First-principles data

tetragonal GeS2 [I-42d], (110) surface, 9.8 Å film by PBEsol+D3(BJ) (remark: doubtful: it includes the strain energy of another functional's geometry) => surface energy σ 0.81 J m⁻²